Relaxed structures from a DFT study of C on O's site next to P on Si's site in SiO2 (P3221)

They can include metastable forms and reference structures, such as a clean host or a free molecule. Learned potentials proposed many of the starting structures, and made any amorphous part.

A periodic cell (CO95PSi47, charge +1, net moment 2 μB), relaxed in HSE06:
144
Lattice="-12.4556 4.3147 0 -2.4911 -12.9442 0 7.4733 4.3147 10.9336" pbc="T T T"
Si -8.666 -6.371 0.005
Si -8.67 2.26 0.009
O -4.754 -10.41 0.682
O -12.218 -6.102 0.726
O -7.245 -6.112 0.715
O -2.28 -6.094 0.679
O -9.72 -1.793 0.697
O -4.741 -1.827 0.684
O -7.263 2.51 0.74
O -12.251 2.598 0.685
O -2.26 -11.165 1.078
O -9.732 -6.868 1.109
O -4.753 -6.838 1.115
O -2.242 -2.55 1.131
O -7.233 -2.533 1.126
O -12.212 -2.436 1.15
O -9.77 1.806 1.119
O -4.755 1.798 1.098
Si -3.671 -10.854 1.788
Si -11.147 -6.596 1.824
Si -6.175 -6.577 1.829
Si -1.206 -6.522 1.779
Si -8.658 -2.262 1.821
Si -3.679 -2.262 1.813
Si -6.167 2.046 1.831
Si -11.177 2.162 1.779
O -11.656 -7.959 2.52
O -6.659 -7.939 2.534
O -9.17 -3.614 2.528
O -4.147 -3.616 2.547
O 0.693 -3.553 2.47
O -6.634 0.673 2.536
O -1.671 0.752 2.538
O -1.639 -7.791 2.636
O -1.115 -5.218 2.838
O -3.495 -9.661 2.858
O -6.022 -5.422 2.943
O -8.536 -1.099 2.934
O -3.531 -1.082 2.905
O -10.996 -5.456 2.953
O 1.405 -1.097 2.97
O -6.026 3.194 2.953
P -0.208 -4.198 3.525
Si -10.055 -4.356 3.649
Si -7.58 -0.012 3.645
Si -2.618 0.032 3.62
Si -7.583 -8.641 3.653
Si -2.606 -8.594 3.662
Si -5.089 -4.321 3.652
Si -10.084 4.323 3.663
O -1.105 -3.165 4.212
O -8.527 1.096 4.338
O -8.531 -7.556 4.371
O -3.581 -7.541 4.384
O -11.011 -3.294 4.408
O -6.03 -3.223 4.358
O -3.564 1.093 4.361
O 1.427 1.102 4.362
O -9.091 -5.025 4.747
C 0.78 -4.98 4.684
O -1.66 -0.678 4.723
O -1.679 -9.321 4.758
O -4.136 -5.006 4.763
O -6.67 -0.713 4.776
O -9.156 3.611 4.767
O -4.144 3.62 4.765
Si -1.197 -2.02 5.443
Si -8.638 -6.388 5.476
Si -3.668 -6.367 5.487
Si -6.156 -2.069 5.474
Si -8.649 2.248 5.462
Si -3.675 2.257 5.476
Si 1.302 2.266 5.474
Si 1.351 -6.486 5.551
O -2.21 -6.122 6.141
O 0.26 -1.878 6.081
O -7.209 -6.126 6.168
O -9.686 -1.846 6.213
O -4.725 -1.795 6.162
O -7.232 2.515 6.169
O -2.242 2.502 6.167
O 2.737 2.528 6.152
O -2.25 -2.548 6.523
O -4.708 -6.798 6.635
O -7.191 -2.548 6.615
O 2.735 -2.55 6.57
O -4.738 1.803 6.599
O 0.246 1.807 6.603
O -7.226 6.13 6.597
O 0.254 -6.874 6.655
Si -6.154 -6.56 7.304
Si -1.195 -6.582 7.313
Si -8.605 -2.295 7.333
Si -3.664 -2.271 7.276
Si 1.31 -2.273 7.26
Si -6.165 2.065 7.294
Si -1.186 2.058 7.301
Si 3.794 2.069 7.28
O -1.707 -7.93 8.014
O -9.11 -3.653 8.025
O -4.131 -3.641 7.98
O 0.806 -3.624 7.972
O -6.648 0.703 8.004
O -1.668 0.695 8.012
O 3.302 0.707 7.985
O -4.144 5.016 8.002
O 1.408 -1.079 8.333
O -6.046 -5.397 8.417
O -1.07 -5.404 8.404
O 3.969 -5.442 8.433
O -3.504 -1.122 8.392
O -6.04 3.231 8.403
O -1.077 3.213 8.42
O 3.9 3.235 8.39
Si 2.345 -8.618 9.11
Si -5.083 -4.305 9.104
Si -0.128 -4.3 9.105
Si -7.571 0.002 9.122
Si -2.605 -0.002 9.124
Si 2.347 0.005 9.077
Si -5.092 4.326 9.104
Si -0.137 4.307 9.133
O 1.416 -7.488 9.779
O -6 -3.174 9.788
O -1.058 -3.182 9.79
O 3.917 -3.225 9.811
O -3.568 1.087 9.833
O 1.407 1.094 9.799
O -6.023 5.433 9.816
O -1.076 5.403 9.847
O -4.169 -5.007 10.236
O 0.803 -4.981 10.229
O 3.266 -0.713 10.193
O -4.161 3.629 10.224
O 0.808 3.613 10.239
O -6.63 -0.658 10.255
O -1.685 -0.681 10.259
O 5.721 3.627 10.26
Si 1.291 -6.352 10.918
Si 3.759 -2.062 10.91
Si -6.154 -2.044 10.927
Si 1.296 2.242 10.928
Si -3.668 2.269 10.924
Si 6.253 2.271 10.923

A periodic cell (CO95PSi47, net moment 1 μB), relaxed in HSE06:
144
Lattice="-12.4556 4.3147 0 -2.4911 -12.9442 0 7.4733 4.3147 10.9336" pbc="T T T"
Si -8.669 -6.376 0.011
Si -1.215 -2.062 0.003
Si -8.679 2.25 0.017
O -4.757 -10.417 0.7
O -12.223 -6.089 0.723
O -7.247 -6.117 0.721
O -2.281 -6.088 0.687
O -9.721 -1.801 0.693
O -4.751 -1.819 0.689
O -12.253 2.57 0.706
O -7.272 2.501 0.753
O -2.261 -11.161 1.083
O -9.74 -6.849 1.121
O -4.754 -6.838 1.118
O -2.265 -2.562 1.117
O -7.239 -2.541 1.112
O -12.226 -2.422 1.146
O -9.776 1.789 1.116
O -4.759 1.8 1.103
Si -3.667 -10.853 1.803
Si -11.157 -6.575 1.833
Si -6.174 -6.579 1.832
Si -1.202 -6.462 1.819
Si -8.661 -2.268 1.818
Si -3.685 -2.26 1.815
Si -6.17 2.043 1.839
Si -11.188 2.1 1.81
O -11.665 -7.943 2.518
O -6.655 -7.943 2.539
O -9.162 -3.623 2.524
O 0.707 -3.599 2.478
O -1.641 -7.772 2.632
O -4.174 -3.604 2.551
O -6.619 0.67 2.55
O -1.659 0.756 2.561
O -1.13 -5.177 2.839
O -3.488 -9.651 2.861
O -6.027 -5.425 2.949
O -8.519 -1.102 2.924
O -3.532 -1.07 2.893
O -11.011 -5.434 2.958
O 1.414 -1.109 2.962
O -6.029 3.201 2.953
P -0.14 -4.239 3.63
Si -2.615 0.026 3.632
Si -7.588 -8.636 3.657
Si -2.591 -8.58 3.657
Si -10.081 -4.316 3.659
Si -5.097 -4.321 3.66
Si -7.578 -0.018 3.652
Si -10.088 4.314 3.653
O -1.131 -3.141 4.164
O -8.51 1.1 4.339
O -8.529 -7.539 4.364
O -3.576 -7.545 4.394
O -11.02 -3.238 4.377
O -6.045 -3.236 4.375
O -3.571 1.101 4.352
O 1.425 1.094 4.36
O -1.668 -9.325 4.747
O -9.116 -5.012 4.749
O -4.144 -5.01 4.765
C 0.825 -4.793 4.832
O -6.67 -0.723 4.784
O -1.69 -0.683 4.751
O -9.143 3.615 4.751
O -4.159 3.622 4.775
Si -1.192 -2.058 5.412
Si -8.649 -6.369 5.469
Si -3.666 -6.367 5.491
Si 1.324 -6.361 5.485
Si -6.158 -2.076 5.49
Si -8.653 2.251 5.458
Si -3.684 2.254 5.475
Si 1.303 2.262 5.466
O 0.236 -1.831 6.099
O -7.22 -6.107 6.166
O -2.224 -6.119 6.162
O -9.667 -1.908 6.174
O -4.715 -1.803 6.156
O -7.227 2.522 6.158
O -2.252 2.503 6.167
O 2.732 2.517 6.158
O -2.244 -2.576 6.515
O 0.27 -6.864 6.626
O -4.724 -6.803 6.624
O -7.173 -2.545 6.648
O 2.747 -2.512 6.587
O -4.743 1.795 6.6
O 0.238 1.81 6.591
O -7.227 6.128 6.591
Si 1.298 -2.269 7.24
Si -6.164 -6.556 7.297
Si -1.16 -6.572 7.294
Si -8.621 -2.301 7.315
Si -3.647 -2.281 7.265
Si -6.174 2.062 7.288
Si -1.187 2.069 7.296
Si 3.796 2.069 7.283
O -1.676 -7.919 8.014
O -4.132 -3.638 7.987
O 0.818 -3.595 8.008
O -6.664 0.703 7.996
O -1.67 0.719 8.028
O 3.316 0.707 7.994
O -4.163 5.02 7.987
O -9.085 -3.656 8.051
O 1.404 -1.068 8.321
O -6.043 -5.401 8.417
O -1.054 -5.402 8.402
O 3.94 -5.435 8.415
O -3.489 -1.123 8.377
O -6.043 3.225 8.399
O -1.066 3.238 8.397
O 3.911 3.234 8.392
Si 2.36 -8.625 9.118
Si -5.08 -4.311 9.108
Si -0.12 -4.3 9.109
Si -7.59 -0.006 9.11
Si -2.604 -0.003 9.125
Si 2.348 -0.002 9.072
Si -5.092 4.319 9.099
Si -0.12 4.322 9.119
O 1.426 -7.504 9.798
O -5.999 -3.189 9.803
O -1.067 -3.206 9.818
O 3.917 -3.231 9.821
O -3.574 1.066 9.849
O 1.416 1.095 9.794
O -6.02 5.419 9.822
O -1.065 5.408 9.841
O -4.166 -5.013 10.238
O 0.811 -4.989 10.233
O -6.641 -0.677 10.23
O -1.675 -0.691 10.249
O 3.261 -0.722 10.192
O -4.142 3.616 10.195
O 0.808 3.611 10.231
O 5.734 3.61 10.265
Si 1.293 -6.359 10.925
Si 3.768 -2.063 10.918
Si -6.158 -2.046 10.926
Si 1.294 2.241 10.923
Si -3.677 2.263 10.931

A periodic cell (CO95PSi47, charge +1, net moment 2 μB), relaxed in DD-r2SCAN (41.7% exact exchange):
144
Lattice="-12.2604 4.2471 0 -2.4521 -12.7414 0 7.3562 4.2471 10.7833" pbc="T T T"
Si -8.512 -6.251 0.001
Si -8.522 2.245 0.007
O -4.629 -10.249 0.632
O -2.195 -5.989 0.631
O -4.617 -1.797 0.635
O -12.011 2.567 0.632
O -11.972 -6.008 0.669
O -7.078 -6.018 0.662
O -9.519 -1.76 0.651
O -7.102 2.47 0.691
O -2.172 -10.986 1.109
O -9.526 -6.764 1.13
O -4.625 -6.733 1.139
O -7.07 -2.493 1.146
O -9.572 1.772 1.138
O -4.63 1.768 1.122
O -2.157 -2.51 1.155
O -11.974 -2.394 1.169
Si -3.601 -10.71 1.766
Si -10.956 -6.517 1.795
Si -6.062 -6.499 1.802
Si -1.172 -6.438 1.754
Si -3.608 -2.251 1.788
Si -8.507 -2.25 1.795
Si -6.056 1.991 1.807
Si -10.991 2.109 1.751
O -11.494 -7.876 2.445
O 0.645 -3.528 2.39
O -6.574 -7.859 2.459
O -9.044 -3.603 2.451
O -4.103 -3.606 2.471
O -6.551 0.621 2.467
O -1.667 0.688 2.459
O -1.64 -7.718 2.551
O -1.115 -5.181 2.846
O -3.476 -9.558 2.869
O -10.849 -5.411 2.945
O -5.954 -5.378 2.941
O -8.427 -1.124 2.933
O -3.505 -1.108 2.906
O -5.957 3.106 2.95
O 1.358 -1.117 2.961
P -0.231 -4.124 3.474
Si -7.491 -8.503 3.602
Si -2.595 -8.46 3.612
Si -9.927 -4.285 3.595
Si -5.037 -4.253 3.601
Si -7.488 -0.012 3.598
Si -2.606 0.03 3.57
Si -9.952 4.257 3.609
O -1.115 -3.074 4.121
O -8.421 1.118 4.242
O -8.423 -7.389 4.265
O -3.549 -7.374 4.285
O -10.87 -3.192 4.297
O -5.962 -3.129 4.255
O -3.533 1.124 4.259
O 1.38 1.128 4.261
O -1.676 -9.13 4.734
O -8.982 -4.898 4.725
O -4.096 -4.88 4.739
C 0.768 -4.833 4.663
O -1.662 -0.626 4.699
O -9.034 3.597 4.737
O -4.106 3.611 4.741
O -6.591 -0.659 4.754
Si -8.493 -6.262 5.398
Si -3.601 -6.241 5.414
Si -6.048 -2.015 5.4
Si -1.169 -1.968 5.369
Si -8.502 2.237 5.386
Si -3.605 2.248 5.4
Si 1.294 2.254 5.397
Si 1.346 -6.362 5.469
O -7.052 -6.024 6.044
O -2.133 -6.022 6.024
O -4.605 -1.765 6.039
O 0.296 -1.847 5.963
O -7.072 2.476 6.047
O -2.16 2.467 6.044
O 2.74 2.49 6.029
O -9.483 -1.831 6.089
O -2.171 -2.515 6.47
O 2.734 -2.508 6.515
O -4.616 1.773 6.545
O 0.288 1.774 6.547
O -7.067 6.027 6.542
O 0.293 -6.771 6.592
O -4.593 -6.695 6.579
O -7.027 -2.517 6.563
Si -6.049 -6.48 7.202
Si -1.163 -6.505 7.209
Si -8.454 -2.29 7.234
Si -3.597 -2.26 7.177
Si 1.298 -2.261 7.16
Si -6.056 2.007 7.193
Si -1.154 2.002 7.198
Si 3.747 2.011 7.179
O -4.094 -3.625 7.835
O 0.772 -3.614 7.821
O 3.226 0.65 7.834
O -4.108 4.894 7.849
O -1.701 -7.854 7.859
O -8.988 -3.644 7.883
O -6.565 0.646 7.854
O -1.665 0.639 7.859
O -5.98 -5.355 8.338
O -1.077 -5.365 8.327
O -3.477 -1.145 8.315
O 1.355 -1.104 8.259
O -5.972 3.136 8.328
O -1.084 3.118 8.342
O 3.812 3.139 8.312
O 3.883 -5.401 8.354
Si 2.278 -8.487 8.987
Si -5.035 -4.24 8.979
Si -0.15 -4.237 8.978
Si -7.478 -0.001 8.996
Si -2.589 -0.004 8.997
Si 2.282 0.004 8.952
Si -0.16 4.238 9.004
Si -5.042 4.258 8.978
O 1.366 -7.334 9.607
O -5.938 -3.089 9.618
O -1.065 -3.097 9.616
O 3.833 -3.135 9.637
O 1.36 1.119 9.626
O -5.958 5.387 9.644
O -3.532 1.109 9.663
O -1.083 5.36 9.669
O -4.128 -4.887 10.133
O 0.772 -4.863 10.124
O 3.191 -0.659 10.091
O -6.548 -0.609 10.15
O -4.115 3.617 10.118
O 0.776 3.6 10.134
O -1.676 -0.633 10.15
O 5.603 3.611 10.161
Si 1.286 -6.232 10.768
Si -6.043 -1.99 10.776
Si 3.716 -2.006 10.76
Si 1.291 2.231 10.776
Si -3.595 2.259 10.773
Si 6.167 2.26 10.773

A periodic cell (CO95PSi47, net moment 1 μB), relaxed in DD-r2SCAN (41.7% exact exchange):
144
Lattice="-12.2604 4.2471 0 -2.4521 -12.7414 0 7.3562 4.2471 10.7833" pbc="T T T"
Si -8.516 -6.254 0.009
Si -10.961 -1.992 -0.001
Si -1.183 -2.002 0.001
Si -8.529 2.236 0.015
O -4.629 -10.252 0.646
O -2.194 -5.985 0.637
O -9.521 -1.766 0.648
O -4.626 -1.795 0.638
O -11.978 -5.994 0.668
O -7.081 -6.02 0.67
O -12.009 2.538 0.65
O -7.108 2.461 0.703
O -2.171 -10.983 1.114
O -9.534 -6.747 1.142
O -4.626 -6.733 1.141
O -7.078 -2.503 1.13
O -2.177 -2.519 1.142
O -9.577 1.754 1.135
O -4.631 1.768 1.124
O -11.986 -2.382 1.171
Si -3.598 -10.709 1.779
Si -10.965 -6.497 1.803
Si -6.06 -6.5 1.805
Si -1.17 -6.382 1.794
Si -8.511 -2.255 1.793
Si -3.613 -2.252 1.789
Si -11 2.049 1.78
Si -6.055 1.985 1.812
O -11.503 -7.862 2.441
O -9.04 -3.609 2.449
O 0.657 -3.572 2.399
O -6.57 -7.862 2.463
O -1.642 -7.698 2.549
O -4.127 -3.598 2.474
O -6.532 0.613 2.476
O -1.66 0.693 2.479
O -1.134 -5.14 2.848
O -3.468 -9.548 2.872
O -5.957 -5.383 2.947
O -8.408 -1.127 2.924
O -3.511 -1.098 2.894
O -5.956 3.107 2.949
O -10.861 -5.393 2.952
O 1.366 -1.128 2.953
Si -7.492 -8.503 3.604
Si -2.581 -8.447 3.609
Si -9.947 -4.252 3.605
Si -5.044 -4.254 3.609
P -0.158 -4.168 3.577
Si -7.482 -0.017 3.603
Si -2.604 0.021 3.58
Si -9.956 4.248 3.599
O -1.127 -3.064 4.091
O -8.394 1.128 4.236
O -8.418 -7.384 4.264
O -3.546 -7.378 4.295
O -10.875 -3.155 4.279
O -5.975 -3.139 4.27
O -3.539 1.124 4.255
O 1.379 1.122 4.256
O -1.667 -9.133 4.727
O -8.992 -4.894 4.719
O -4.105 -4.884 4.744
O -1.688 -0.639 4.718
O -9.021 3.603 4.721
O -4.111 3.608 4.745
C 0.823 -4.672 4.777
O -6.586 -0.666 4.76
Si -1.159 -2.004 5.343
Si -8.498 -6.249 5.392
Si -3.596 -6.24 5.419
Si 1.325 -6.24 5.404
Si -6.048 -2.021 5.413
Si -8.504 2.241 5.38
Si -3.61 2.242 5.4
Si 1.297 2.25 5.39
O -7.057 -6.011 6.041
O -2.143 -6.019 6.041
O -9.462 -1.886 6.045
O -4.595 -1.774 6.035
O 0.273 -1.78 5.99
O -7.068 2.486 6.039
O -2.166 2.465 6.043
O 2.739 2.478 6.033
O -2.163 -2.539 6.465
O 2.747 -2.472 6.527
O -4.62 1.768 6.546
O 0.285 1.775 6.537
O -7.064 6.029 6.537
O -4.602 -6.7 6.574
O 0.315 -6.747 6.565
O -7.01 -2.512 6.591
Si 1.29 -2.256 7.139
Si -6.054 -6.477 7.197
Si -1.126 -6.491 7.191
Si -8.468 -2.293 7.212
Si -3.579 -2.268 7.168
Si -6.064 2.008 7.188
Si -1.151 2.01 7.194
Si 3.752 2.012 7.181
O -4.093 -3.623 7.843
O -6.578 0.648 7.847
O 3.243 0.651 7.843
O -4.121 4.897 7.838
O -1.666 -7.841 7.859
O -8.963 -3.646 7.902
O 0.782 -3.585 7.855
O -1.665 0.662 7.877
O -5.975 -5.359 8.339
O -1.062 -5.361 8.326
O 3.856 -5.391 8.331
O -3.463 -1.145 8.303
O 1.362 -1.1 8.253
O -5.974 3.133 8.324
O -1.07 3.143 8.319
O 3.824 3.141 8.313
Si 2.287 -0.002 8.948
Si 2.296 -8.49 8.991
Si -5.03 -4.244 8.984
Si -0.143 -4.233 8.982
Si -7.497 -0.006 8.982
Si -2.589 -0.003 9
Si -5.042 4.254 8.974
Si -0.139 4.254 8.99
O 1.379 -7.343 9.62
O -5.936 -3.102 9.632
O -1.074 -3.114 9.641
O 3.832 -3.138 9.644
O 1.367 1.12 9.618
O -5.956 5.38 9.645
O -3.54 1.094 9.678
O -1.069 5.366 9.662
O -4.125 -4.893 10.136
O 0.777 -4.867 10.13
O 3.191 -0.662 10.095
O -6.562 -0.627 10.127
O -1.67 -0.638 10.146
O -4.102 3.608 10.097
O 0.778 3.599 10.127
O 5.617 3.6 10.166
Si 1.29 -6.236 10.772
Si -6.047 -1.991 10.776
Si 3.725 -2.006 10.767
Si 1.288 2.228 10.77

A periodic cell (CO95PSi47, charge +1, net moment 2 μB), relaxed in r2SCAN:
144
Lattice="-12.2978 4.2601 0 -2.4596 -12.7802 0 7.3787 4.2601 10.8319" pbc="T T T"
Si -8.531 -6.26 0
Si -8.542 2.261 0.005
O -4.615 -10.271 0.614
O -11.98 -6.017 0.646
O -7.07 -6.025 0.641
O -2.172 -5.998 0.61
O -9.52 -1.751 0.631
O -4.607 -1.787 0.616
O -12.02 2.581 0.614
O -7.095 2.487 0.668
O -2.149 -11.026 1.143
O -9.526 -6.794 1.158
O -4.61 -6.764 1.168
O -7.066 -2.511 1.173
O -2.14 -2.524 1.178
O -11.981 -2.411 1.199
O -9.573 1.763 1.166
O -4.616 1.76 1.151
Si -3.607 -10.756 1.777
Si -10.982 -6.547 1.801
Si -6.073 -6.529 1.81
Si -1.167 -6.473 1.761
Si -8.528 -2.266 1.803
Si -3.615 -2.267 1.795
Si -6.069 1.986 1.814
Si -11.015 2.103 1.762
O -11.533 -7.929 2.432
O -6.598 -7.913 2.446
O -9.079 -3.642 2.436
O 0.644 -3.571 2.378
O -1.676 0.655 2.446
O -1.648 -7.78 2.535
O -4.123 -3.647 2.454
O -6.578 0.595 2.455
O -3.515 -9.61 2.913
O -1.145 -5.218 2.885
O -3.54 -1.133 2.946
O -10.907 -5.445 2.98
O -5.996 -5.414 2.978
O -8.476 -1.147 2.971
O 1.343 -1.14 2.998
O -5.999 3.097 2.984
P -0.239 -4.142 3.498
Si -7.526 -8.529 3.616
Si -2.616 -8.488 3.63
Si -9.971 -4.297 3.61
Si -5.066 -4.264 3.616
Si -7.524 -0.012 3.615
Si -2.626 0.028 3.587
Si -9.993 4.271 3.625
O -1.14 -3.066 4.123
O -6.004 -3.117 4.249
O -8.471 1.14 4.239
O -8.471 -7.391 4.258
O -3.579 -7.373 4.278
O -10.929 -3.181 4.293
O -3.565 1.147 4.254
O 1.362 1.151 4.255
C 0.762 -4.829 4.704
O -1.671 -0.601 4.746
O -1.687 -9.129 4.782
O -9.017 -4.883 4.768
O -4.114 -4.863 4.782
O -6.616 -0.63 4.8
O -9.065 3.638 4.782
O -4.125 3.651 4.784
Si -8.514 -6.27 5.421
Si -3.606 -6.247 5.437
Si -6.061 -2.009 5.423
Si -1.165 -1.964 5.4
Si -8.522 2.255 5.411
Si -3.61 2.266 5.424
Si 1.305 2.271 5.423
Si 1.355 -6.366 5.49
O -7.048 -6.03 6.047
O -2.115 -6.028 6.03
O -4.591 -1.76 6.042
O 0.324 -1.84 5.973
O -2.139 2.486 6.045
O 2.776 2.507 6.035
O -9.484 -1.825 6.091
O -7.065 2.494 6.051
O -2.151 -2.534 6.526
O 0.32 -6.799 6.643
O -4.581 -6.726 6.628
O -7.02 -2.535 6.613
O 2.771 -2.523 6.57
O -4.601 1.768 6.598
O 0.316 1.766 6.598
O -7.062 6.034 6.593
Si -6.062 -6.51 7.232
Si -1.162 -6.534 7.241
Si -3.604 -2.276 7.211
Si 1.309 -2.278 7.197
Si -6.067 2.003 7.226
Si -1.152 1.997 7.228
Si 3.765 2.005 7.212
Si -8.473 -2.306 7.265
O 0.771 -3.657 7.834
O 3.233 0.621 7.847
O -1.71 -7.907 7.869
O -9.02 -3.683 7.892
O -4.114 -3.663 7.851
O -6.588 0.618 7.867
O -1.676 0.612 7.869
O -4.126 4.88 7.859
O 1.337 -1.128 8.325
O -6.021 -5.391 8.397
O -1.104 -5.401 8.389
O 3.871 -5.434 8.413
O -3.514 -1.164 8.377
O -6.012 3.126 8.388
O -1.11 3.109 8.4
O 3.804 3.128 8.374
Si 2.276 -8.513 9.027
Si -5.065 -4.253 9.021
Si -0.162 -4.252 9.02
Si -7.514 -0.001 9.036
Si -2.609 -0.003 9.037
Si 2.278 0.005 8.995
Si -5.069 4.272 9.017
Si -0.173 4.251 9.042
O 1.35 -7.34 9.629
O -5.984 -3.082 9.641
O -1.089 -3.088 9.637
O 1.342 1.143 9.647
O 3.822 -3.125 9.657
O -3.564 1.132 9.685
O -5.999 5.424 9.661
O -1.11 5.396 9.685
O -4.148 -4.873 10.203
O 0.77 -4.852 10.193
O -6.575 -0.583 10.218
O -1.684 -0.607 10.216
O 3.198 -0.63 10.164
O 0.772 3.641 10.202
O -4.133 3.659 10.187
O 5.622 3.654 10.228
Si 1.297 -6.243 10.817
Si -6.057 -1.986 10.826
Si 3.734 -2.001 10.809
Si -3.599 2.279 10.821
Si 1.299 2.25 10.824
Si 6.193 2.278 10.821

A periodic cell (CO95PSi47, net moment 1 μB), relaxed in r2SCAN:
144
Lattice="-12.2978 4.2601 0 -2.4596 -12.7802 0 7.3787 4.2601 10.8319" pbc="T T T"
Si -8.535 -6.261 0.008
Si -10.988 -1.985 0.001
Si -1.179 -1.994 0.002
Si -8.549 2.252 0.014
O -4.616 -10.274 0.626
O -11.986 -6.003 0.645
O -7.074 -6.027 0.648
O -2.169 -5.999 0.612
O -9.523 -1.758 0.63
O -4.613 -1.787 0.616
O -12.017 2.556 0.632
O -7.102 2.478 0.68
O -2.15 -11.023 1.149
O -9.534 -6.778 1.169
O -4.611 -6.763 1.169
O -7.072 -2.517 1.159
O -2.157 -2.532 1.168
O -11.993 -2.401 1.202
O -9.578 1.742 1.162
O -4.617 1.758 1.151
Si -3.605 -10.755 1.79
Si -10.992 -6.528 1.809
Si -6.072 -6.53 1.812
Si -1.167 -6.418 1.801
Si -8.531 -2.271 1.802
Si -3.62 -2.269 1.795
Si -11.027 2.042 1.79
Si -6.068 1.979 1.819
O -11.542 -7.915 2.427
O -6.594 -7.916 2.448
O -9.072 -3.649 2.436
O 0.647 -3.613 2.382
O -1.652 -7.763 2.531
O -4.146 -3.641 2.456
O -6.559 0.585 2.463
O -1.671 0.659 2.464
O -3.511 -9.602 2.917
O -1.167 -5.18 2.885
O -3.55 -1.124 2.933
O -10.918 -5.428 2.986
O -6.001 -5.418 2.983
O 1.352 -1.153 2.991
O -8.458 -1.149 2.964
O -5.995 3.097 2.983
Si -7.526 -8.529 3.618
Si -2.604 -8.476 3.626
Si -9.99 -4.265 3.62
Si -5.073 -4.265 3.623
P -0.163 -4.189 3.602
Si -7.517 -0.016 3.621
Si -2.626 0.017 3.596
Si -9.997 4.261 3.614
O -1.149 -3.066 4.105
O -8.441 1.153 4.233
O -8.466 -7.388 4.258
O -3.578 -7.378 4.288
O -10.932 -3.144 4.272
O -6.016 -3.126 4.262
O -3.57 1.144 4.253
O 1.361 1.144 4.25
O -1.679 -9.132 4.775
O -9.027 -4.88 4.763
O -4.125 -4.866 4.788
C 0.843 -4.654 4.813
O -6.61 -0.637 4.806
O -1.698 -0.619 4.761
O -9.051 3.646 4.766
O -4.127 3.647 4.787
Si -8.519 -6.26 5.415
Si -3.603 -6.246 5.441
Si 1.338 -6.243 5.422
Si -6.059 -2.015 5.436
Si -1.155 -2.001 5.376
Si -8.523 2.26 5.406
Si -3.614 2.26 5.423
Si 1.307 2.266 5.414
O -7.053 -6.02 6.045
O -2.125 -6.023 6.045
O -9.46 -1.885 6.044
O -4.582 -1.77 6.038
O 0.298 -1.763 6.007
O -7.062 2.504 6.046
O -2.143 2.484 6.044
O 2.774 2.496 6.038
O -2.143 -2.556 6.524
O 0.342 -6.765 6.612
O -4.59 -6.731 6.624
O -7.003 -2.53 6.641
O 2.782 -2.487 6.58
O -4.605 1.765 6.599
O 0.314 1.766 6.589
O -7.06 6.033 6.588
Si -6.067 -6.508 7.228
Si -1.125 -6.518 7.222
Si -8.486 -2.311 7.242
Si -3.587 -2.284 7.204
Si 1.301 -2.273 7.176
Si -6.074 2.004 7.222
Si -1.148 2.005 7.225
Si 3.77 2.006 7.213
O -1.673 -7.893 7.867
O -8.993 -3.687 7.913
O -4.113 -3.66 7.86
O 0.781 -3.63 7.867
O -6.6 0.621 7.861
O -1.676 0.634 7.885
O 3.247 0.623 7.855
O -4.137 4.883 7.85
O 1.347 -1.127 8.324
O -6.017 -5.394 8.398
O -1.091 -5.395 8.388
O 3.845 -5.425 8.387
O -3.503 -1.163 8.366
O -6.014 3.125 8.386
O -1.094 3.134 8.377
O 3.815 3.13 8.373
Si 2.293 -8.516 9.031
Si -5.062 -4.257 9.027
Si -0.156 -4.247 9.023
Si -7.533 -0.006 9.022
Si -2.61 -0.001 9.041
Si 2.284 -0.002 8.993
Si -5.069 4.269 9.016
Si -0.15 4.268 9.026
O 1.363 -7.348 9.638
O 1.349 1.143 9.64
O -5.983 -3.095 9.655
O -1.099 -3.104 9.66
O 3.818 -3.128 9.661
O -3.572 1.12 9.699
O -5.997 5.418 9.663
O -1.094 5.403 9.677
O -4.146 -4.88 10.208
O 0.773 -4.855 10.2
O -6.591 -0.6 10.197
O -1.68 -0.611 10.213
O 3.2 -0.63 10.169
O 0.776 3.641 10.193
O 5.632 3.644 10.235
O -4.12 3.652 10.169
Si 1.3 -6.246 10.82
Si -6.062 -1.987 10.826
Si 3.744 -2.001 10.815
Si 1.298 2.248 10.818
